Calculated properties

When a neutral vacant oxygen site (VO) (next to 1 Ru) in FeO8RuSr4 (space group Cmmm, orthorhombic) (28-atom simulation cell, with respect to the elemental phases) is calculated with r²SCAN, the formation energy E_f is 4.45 eV.
We ran optB88-vdW on a neutral native zinc interstitial (Zn_i) in 2H-SZn (S-rich limit, 36-atom supercell) (remark: doubtful: it includes the strain energy of another functional's geometry) and found that its formation energy E_f is 5.35 eV.
When a neutral vacant arsenic site (VAs) (site 6 of 7) in Al3As7GaIn3 (space group Imm2, orthorhombic) (28-atom simulation cell, with respect to the elemental phases) is calculated with GGA-PBEsol, the formation energy E_f is 2.71 eV.
When the neutral copper interstitial (Cu_i) in F6SrVZn (space group P312, trigonal) (27-atom simulation cell, with respect to the elemental phases) is calculated with GGA-PBEsol, the formation energy E_f is 2.56 eV.
When a neutral vacant sulfur site (VS) (next to 2 Mo and 1 W) in a sheet of Mo2NbS10W2 (30-atom simulation cell, with respect to the elemental phases) is calculated with GGA-PBEsol, the formation energy E_f is 2.97 eV.
We ran PET-MAD-S 1.6 (machine-learned potential) on a neutral magnesium antisite on the rhodium site (MgRh) (next to 2 In and 6 Mg) in InMg2Rh3 (space group Cmmm, orthorhombic) (54-atom simulation cell, with respect to the elemental phases) and found that its formation energy E_f is 0.40 eV.
We ran GGA-PBEsol on a neutral vacant titanium site (VTi) in Al2Ti (space group P63/mmc, hexagonal) (Ti-rich limit, 36-atom supercell) and found that its formation energy E_f is 2.99 eV.
When a neutral vacant hafnium site (VHf) (11-fold site) in BGe2Hf6 (space group P31m, trigonal) (27-atom simulation cell, with respect to the elemental phases) is calculated with r²SCAN+SOC (remark: doubtful: it includes the strain energy of another functional's geometry), the formation energy E_f is 3.75 eV.
When a neutral Ti vacancy in ZrTiSi2Se2 (space group P4mm) (48-atom cell, from the pure elements) is calculated with r²SCAN+D3(BJ)-ATM (remark: doubtful), the formation energy E_f is 4.15 eV.
We ran HSE on a neutral vacant sulfur site (VS) (next to 1 Ni) in a sheet of NiS6Ta2 (27-atom simulation cell, with respect to the elemental phases) (remark: doubtful: it includes the strain energy of another functional's geometry) and found that its formation energy E_f is 2.20 eV.
We ran HSE on the neutral lithium interstitial (Li_i) in ordered Mg0.25Zn0.75S0.25Se0.75 (space group P3m1, trigonal) (32-atom simulation cell, with respect to the elemental phases) (remark: doubtful: it includes the strain energy of another functional's geometry) and found that its formation energy E_f is 1.07 eV.
We ran GGA-PBEsol on a neutral In-on-Mg antisite (site 4 of 4) in Sr2Mg5In3 (space group P-4m2) (30-atom cell, from the pure elements) and found that its formation energy E_f is -0.74 eV.
We ran HSE on a neutral vacant aluminum site (VAl) (site 2 of 4) in Al4As2Ga3Sb5 (space group P1, triclinic) (28-atom simulation cell, with respect to the elemental phases) (remark: doubtful: it includes the strain energy of another functional's geometry) and found that its formation energy E_f is 3.21 eV.
We ran r²SCAN+SOC on a neutral Ti vacancy (site 3 of 3) in TaTi5C4Si2 (space group P-3m1) (48-atom cell, from the pure elements) and found that its formation energy E_f is 7.82 eV.
When a neutral vacant platinum site (VPt) (next to 4 Ga and 8 Pt) in GaPt6Ta (space group P4/mmm, tetragonal) (32-atom simulation cell, with respect to the elemental phases) is calculated with LDA (remark: doubtful: it includes the strain energy of another functional's geometry), the formation energy E_f is 1.56 eV.
When a neutral vacant tungsten site (VW) (site 1 of 3) in Mo3N7TaW3 (space group Cm, monoclinic) (42-atom simulation cell, with respect to the elemental phases) is calculated with r²SCAN+D3(BJ)-ATM, the formation energy E_f is -1.81 eV.